| crystal | system | method | remark | result |
|---|---|---|---|---|
| the gas-phase ligand exchange TaH2Br3 + SiH4 → TaH3Br2 + SiH3Br | - | PW6B95-D3(BJ)//ωB97X-D3(BJ) | not checked against measurements | enthalpy change from reactants to products at 298 K 77.2 kJ/mol |
| homogeneous gas reaction in which AlHCl2 and SiH4 swap ligands to yield AlH2Cl and SiH3Cl | - | PBE0-D3(BJ)//ωB97X-D3(BJ) | not checked against measurements | enthalpy change from reactants to products at 298 K 70.2 kJ/mol |
| gas-phase abstraction Al(CH3CH(CH3)O)(CH3)2 + F → Al(CH3CH(CH3)O)(CH2)(CH3) + HF | - | CCSD(T)//ωB97X-D3(BJ) | - | enthalpy change from reactants to products at 298 K -154.4 kJ/mol |
| the gas-phase protolysis Sc(acac)3 + HI → Sc(acac)2I + Hacac | Hacac: acetylacetone (enol), acac: acetylacetonate | ωB97M-V//ωB97X-D3(BJ) | this method missed its lab check on transition metals' reaction enthalpies | enthalpy change from reactants to products at 298 K 39.1 kJ/mol; reaction Gibbs energy ΔrG at 100 °C and 1 bar 24.7 kJ/mol; reaction Gibbs energy ΔrG at 200 °C and 1 bar 20.7 kJ/mol; reaction Gibbs energy ΔrG at 300 °C and 1 bar 16.9 kJ/mol; reaction Gibbs energy ΔrG at 400 °C and 1 bar 13.2 kJ/mol |
| the gas-phase protolysis Mo(CH2CHCH2)Cp(CO)2 + (CH3)2NNH2 → Mo(CH3N(CH3)NH)Cp(CO)2 + CH3CHCH2 | - | ωB97M-V//ωB97X-D3(BJ) | this method missed its lab check on transition metals' reaction enthalpies | enthalpy change from reactants to products at 298 K 2.7 kJ/mol; reaction Gibbs energy ΔrG at 100 °C and 1 bar 1.9 kJ/mol; reaction Gibbs energy ΔrG at 200 °C and 1 bar 1.9 kJ/mol; reaction Gibbs energy ΔrG at 300 °C and 1 bar 1.9 kJ/mol; reaction Gibbs energy ΔrG at 400 °C and 1 bar 2.0 kJ/mol |
| MoF5 + HN(CH3)2 → Mo(N(CH3)2)F4 + HF (protonolysis, gas phase) | - | ωB97M-V//ωB97X-D3(BJ) | this method missed its lab check on transition metals' reaction enthalpies | enthalpy change from reactants to products at 298 K -49.7 kJ/mol; reaction Gibbs energy ΔrG at 100 °C and 1 bar -35.6 kJ/mol; reaction Gibbs energy ΔrG at 200 °C and 1 bar -32.2 kJ/mol; reaction Gibbs energy ΔrG at 300 °C and 1 bar -28.9 kJ/mol; reaction Gibbs energy ΔrG at 400 °C and 1 bar -25.9 kJ/mol |
| the gas-phase protolysis SnCl4 + CH3C(O)OH → Sn(CH3C(O)O)Cl3 + HCl | - | r²SCAN-D4//ωB97X-D3(BJ) | - | enthalpy change from reactants to products at 298 K 15.9 kJ/mol |
| vapor-phase exchange reaction of MoI4 with SiH3N(CH3)2 yielding Mo(N(CH3)2)I3 and SiH3I | - | PBE0-D3(BJ)//ωB97X-D3(BJ) | not checked against measurements | enthalpy change from reactants to products at 298 K -13.2 kJ/mol |
| gas-phase silylation Ni(CH2CHCH2)Cp + SiHCl3 → Ni(SiCl3)Cp + CH3CHCH2 | - | ωB97M-V//ωB97X-D3(BJ) | not checked against measurements; a ground state's spin is unsure | enthalpy change from reactants to products at 298 K 35.7 kJ/mol; reaction Gibbs energy ΔrG at 100 °C and 1 bar 18.9 kJ/mol; reaction Gibbs energy ΔrG at 200 °C and 1 bar 15.4 kJ/mol; reaction Gibbs energy ΔrG at 300 °C and 1 bar 12.1 kJ/mol; reaction Gibbs energy ΔrG at 400 °C and 1 bar 9.0 kJ/mol |
| RhF6 + CH3CH(CH3)OH → Rh(CH3CH(CH3)O)F5 + HF (protonolysis, gas phase) | - | PW6B95-D3(BJ)//ωB97X-D3(BJ) | the same calculation in ωB97M-V missed its lab check on transition metals' reaction enthalpies; spin-contaminated; a ground state's spin is unsure; a species has a lower, rearranged form | enthalpy change from reactants to products at 298 K -136.0 kJ/mol |
| the gas-phase ligand exchange HfI4 + SiH2Cl2 → HfHI3 + SiHCl2I | - | PW6B95-D3(BJ)//ωB97X-D3(BJ) | not checked against measurements | enthalpy change from reactants to products at 298 K 118.4 kJ/mol |
| gas-phase ligand exchange Ni(acac)2 + SiH3N(CH3)2 → Ni(N(CH3)2)(acac) + SiH3OC(CH3)(CHC(CH3)(O)) | acac: acetylacetonate | r²SCAN-D4//ωB97X-D3(BJ) | not checked against measurements; a ground state's spin is unsure | enthalpy change from reactants to products at 298 K 105.4 kJ/mol |
| homogeneous gas reaction in which WO2Cl2 and In(CH3)3 swap ligands to yield WO2(CH3)Cl and In(CH3)2Cl | - | PBE0-D3(BJ)//ωB97X-D3(BJ) | not checked against measurements | enthalpy change from reactants to products at 298 K -45.7 kJ/mol |
| the gas-phase protolysis SnCl2 + CH3CH2OH → Sn(CH3CH2O)Cl + HCl | - | PBE0-D3(BJ)//ωB97X-D3(BJ) | - | enthalpy change from reactants to products at 298 K 52.9 kJ/mol |
| homogeneous gas reaction in which VCl4 and SiH(CH3)3 swap ligands to yield VHCl3 and SiCl(CH3)3 | - | r²SCAN-D4//ωB97X-D3(BJ) | not checked against measurements | enthalpy change from reactants to products at 298 K 33.1 kJ/mol |
| the gas-phase protolysis TaBr4I + HI → TaBr3I2 + HBr | - | PW6B95-D3(BJ)//ωB97X-D3(BJ) | the same calculation in ωB97M-V missed its lab check on transition metals' reaction enthalpies | enthalpy change from reactants to products at 298 K 8.6 kJ/mol |
| the gas-phase ligand exchange Ru(CH3)Cp(CO)2 + Zn(C2H5)2 → Ru(C2H5)Cp(CO)2 + Zn(C2H5)(CH3) | - | PBE0-D3(BJ)//ωB97X-D3(BJ) | not checked against measurements | enthalpy change from reactants to products at 298 K -15.7 kJ/mol |
| the gas-phase protolysis MoCl2F3 + HF → MoClF4 + HCl | - | r²SCAN-D4//ωB97X-D3(BJ) | the same calculation in ωB97M-V missed its lab check on transition metals' reaction enthalpies | enthalpy change from reactants to products at 298 K -8.3 kJ/mol |
| gas-phase ligand exchange Ir(hfac)(CO)2 + Si2H6 → IrH(CO)2 + CF3C(O)CHC(CF3)OSiH2SiH3 | hfac: hexafluoroacetylacetonate | ωB97M-V//ωB97X-D3(BJ) | not checked against measurements | enthalpy change from reactants to products at 298 K 142.1 kJ/mol; reaction Gibbs energy ΔrG at 100 °C and 1 bar 124.7 kJ/mol; reaction Gibbs energy ΔrG at 200 °C and 1 bar 120.1 kJ/mol; reaction Gibbs energy ΔrG at 300 °C and 1 bar 115.6 kJ/mol; reaction Gibbs energy ΔrG at 400 °C and 1 bar 111.0 kJ/mol |
| gas-phase abstraction Ir(acac)3 + OH → Ir(CH3C(O)CHC(CH2)O)(acac)2 + H2O | acac: acetylacetonate | PW6B95-D3(BJ)//ωB97X-D3(BJ) | the same calculation in ωB97M-V missed its lab check on transition metals' reaction enthalpies | enthalpy change from reactants to products at 298 K -100.4 kJ/mol |
| vapor-phase abstraction reaction of SiH3N(CH3)2 with bromine atoms producing SiH2N(CH3)2 and HBr | - | PW6B95-D3(BJ)//ωB97X-D3(BJ) | - | enthalpy change from reactants to products at 298 K 2.6 kJ/mol |
| the gas-phase protolysis Co(CH2CHCH2)(CO)3 + H2O2 → Co(OOH)(CO)3 + CH3CHCH2 | - | PBE0-D3(BJ)//ωB97X-D3(BJ) | the same calculation in ωB97M-V missed its lab check on transition metals' reaction enthalpies | enthalpy change from reactants to products at 298 K 27.5 kJ/mol |
| gas-phase abstraction WH2Cp2 + Br → WHCp2 + HBr | - | PBE0-D3(BJ)//ωB97X-D3(BJ) | the same calculation in ωB97M-V missed its lab check on transition metals' reaction enthalpies; strong spin-orbit coupling is left out | enthalpy change from reactants to products at 298 K -61.4 kJ/mol |
| homogeneous gas reaction in which BBr3 and Al(C2H5)3 swap ligands to yield BBr2CH2CH3 and Al(C2H5)2Br | - | CCSD(T)//ωB97X-D3(BJ) | not checked against measurements | enthalpy change from reactants to products at 298 K -138.4 kJ/mol |
| the gas-phase oxidative addition Rh(Me-amd)(CO) + PH3 → RhH(Me-amd)(PH2)(CO) | Me-amd: N,N'-dimethylacetamidinate | PW6B95-D3(BJ)//ωB97X-D3(BJ) | the same calculation in ωB97M-V missed its lab check on transition metals' reaction enthalpies; the bond is only partly broken in the product | enthalpy change from reactants to products at 298 K -121.0 kJ/mol |
| homogeneous gas reaction in which IrH3F3 and BH3 swap ligands to yield IrH4F2 and BH2F | - | ωB97M-V//ωB97X-D3(BJ) | not checked against measurements; a species has a lower, rearranged form; strong spin-orbit coupling is left out; a species is a high-lying quartet, not what would really form | enthalpy change from reactants to products at 298 K -163.2 kJ/mol; reaction Gibbs energy ΔrG at 100 °C and 1 bar -171.4 kJ/mol; reaction Gibbs energy ΔrG at 200 °C and 1 bar -173.4 kJ/mol; reaction Gibbs energy ΔrG at 300 °C and 1 bar -175.5 kJ/mol; reaction Gibbs energy ΔrG at 400 °C and 1 bar -177.5 kJ/mol |
| gas-phase oxidative addition Ru(PhEt) + HF → RuH(PhEt)F | PhEt: ethylbenzene | ωB97M-V//ωB97X-D3(BJ) (ωB97X-V for some structures) | this method missed its lab check on transition metals' reaction enthalpies | enthalpy change from reactants to products at 298 K -162.8 kJ/mol; reaction Gibbs energy ΔrG at 100 °C and 1 bar -105.8 kJ/mol; reaction Gibbs energy ΔrG at 200 °C and 1 bar -90.0 kJ/mol; reaction Gibbs energy ΔrG at 300 °C and 1 bar -74.1 kJ/mol; reaction Gibbs energy ΔrG at 400 °C and 1 bar -58.2 kJ/mol |
| gas-phase protolysis WH2Cp2 + HBr → WH2CpBr + CpH | - | PW6B95-D3(BJ)//ωB97X-D3(BJ) | the same calculation in ωB97M-V missed its lab check on transition metals' reaction enthalpies | enthalpy change from reactants to products at 298 K 123.7 kJ/mol |
| vapor-phase abstraction reaction of Zn(C2H5)2 with oxygen atoms producing Zn(CH3CH)(C2H5) and OH | - | CCSD(T)//ωB97X-D3(BJ) | - | enthalpy change from reactants to products at 298 K -26.0 kJ/mol |
| gas-phase reaction Ru(C2H5)Cp(CO)2 + SiH(OSiH3)3 → RuH(C2H5)(CO)2 + Si(OSiH3)3(cyclo[CHCHCHCHCH]) | second reactant: a molecular model of a hydride; surface modeled: silica | PBE0-D3(BJ)//ωB97X-D3(BJ) (ωB97X-V for some structures) | not checked against measurements | enthalpy change from reactants to products at 298 K 147.8 kJ/mol |
| gas-phase protolysis Si(CH3)3(N(CH3)2) + CH3SH → Si(CH3)2(N(CH3)2)(SCH3) + CH4 | - | r²SCAN-D4//ωB97X-D3(BJ) | - | enthalpy change from reactants to products at 298 K -76.0 kJ/mol |
| protonolysis reaction SiH(CH3)3(g) + CH3SH(g) → Si(CH3)3(SCH3)(g) + H2(g) | - | ωB97M-V//ωB97X-D3(BJ) | - | enthalpy change from reactants to products at 298 K -52.9 kJ/mol; reaction Gibbs energy ΔrG at 100 °C and 1 bar -39.1 kJ/mol; reaction Gibbs energy ΔrG at 200 °C and 1 bar -35.4 kJ/mol; reaction Gibbs energy ΔrG at 300 °C and 1 bar -31.9 kJ/mol; reaction Gibbs energy ΔrG at 400 °C and 1 bar -28.7 kJ/mol |